Task: estimate the r2SCAN result for an O atom (bonded to 2 In, 1 Ga and 1 Zn; 3.07 Å from the defect) at an O vacancy holding two H (charge +2; as one H on metal and a hydroxyl; the missing O was bonded to 1 Ga and 3 Zn; nearest metals Zn at 1.8 Å, Zn at 1.9 Å, Zn at 2.7 Å, Ga at 3.1 Å and In at 3.4 Å) in InGaZnO₄ with an amorphous structure (remark: not checked against measurements; a learned potential made the glass; without the cell's charged background, about 0.2 eV higher per unit of positive charge; with the core hole its sign may differ).
Answer: initial-state contribution to the O 1s binding energy shift from the average over O atoms in the defect-free film 0.46 eV and defect-induced initial-state shift in the O 1s binding energy of the same atom 0.08 eV